Simulation summary

[r²SCAN] CaNi5Sb3 (No. 63): formation enthalpy = -0.33 eV/atom
[r2SCAN+U+rVV10] CrI2·2H2O (No. 12): principal EFG component V_zz at the I site = -12.7 ×10²¹ V/m², iodine electric field gradient (EFG) asymmetry parameter = 0.21, I NQCC (absolute value) = 212 MHz, highest NQR transition frequency for I = 63.0 MHz
[r2SCAN+rVV10] AgAl2Se4 (I-4): formation enthalpy = -0.67 eV/atom
[r²SCAN] MgAg5Au4 (No. 2): mean atoms-in-molecules (AIM) charge on Mg = 1.62 e, mean atoms-in-molecules (AIM) charge on Ag = 0.06 e, mean atoms-in-molecules (AIM) charge on Au = -0.47 e
[r²SCAN] Rb6CuF12 (R-3): theoretical VBM–CBM gap = 0.85 eV
[r²SCAN] Y4TiSi2O9F6 (Cmcm): electron effective mass for density of states calculations = 9.1 m_0, N_C (300 K) = 6.9e+20 per cm³, energy separation between the two lowest conduction bands = 0.13 eV, hole effective mass = 10 m_0, hole density-of-states effective mass = 6.3 m_0, 300 K effective density of valence-band states N_V = 3.9e+20 per cm³
[HSE06] Fe2(HPO3)F2 (No. 62): theoretical VBM–CBM gap = 4.07 eV
[r²SCAN] Sc8RhPd2 (No. 12): interband imaginary permittivity ε″ at 0.5 eV = 55, interband imaginary permittivity ε″ at 0.75 eV = 39, interband imaginary permittivity ε″ at 1 eV = 30, interband imaginary permittivity ε″ at 1.25 eV = 25, interband imaginary permittivity ε″ at 1.5 eV = 22, interband imaginary permittivity ε″ at 2 eV = 16
[r2SCAN+rVV10 shifted to the HSE06 gap] C14H10CdN2O5 (No. 13): n(589 nm) nearly ⊥ ab = 1.58, refractive index n_b at 589 nm = 2.08, n(589 nm) at 4° from the a axis = 2.32
[r²SCAN] Pm(SeO3)Cl (No. 62): formation enthalpy = -2.19 eV/atom
[r2SCAN + SOC] AlCrTaO6 (No. 102): magneto-crystalline anisotropy energy density K_MCA = 0.078 MJ/m³, magnetocrystalline anisotropy (MCA) = 0.044 meV per magnetic atom, magnetic polarization J (spin only) = 0.26 T
[r²SCAN] Heusler Ni2ZrIn: formation enthalpy = -0.44 eV/atom
[r2SCAN+rVV10] Cs4CuAuAs2 (No. 12): theoretical direct band gap = 1.21 eV, bandgap calculated with spin–orbit coupling (SOC) = 1.00 eV
[r²SCAN] ScTiAs (No. 129): Ti–As nearest-neighbor distance = 2.71 Å, Sc–As nearest-neighbor distance = 2.79 Å
[r²SCAN] rhodarsenide (Rh2As): mean Bader atomic volume of rhodium = 14.9 Å3, mean Bader atomic volume of arsenic = 13.2 Å3
[r2SCAN+U+rVV10] CsCdCo2Cl8 (No. 2): mean atoms-in-molecules (AIM) charge on Cs = 0.88 e, mean atoms-in-molecules (AIM) charge on Cd = 1.25 e, mean atoms-in-molecules (AIM) charge on Co = 1.30 e, mean atoms-in-molecules (AIM) charge on Cl = -0.59 e